Computed values

Mo2CrRuN4 (space group P-3m1, No. 164), P-3m1 configuration, 9% heteroatomic pairs
functional: hybrid DFT (HSE06)
remark: doubtful: it includes the strain energy of another functional's geometry
energy relative to the P-3m1 order with 18% unlike pairs: 150.3 meV/atom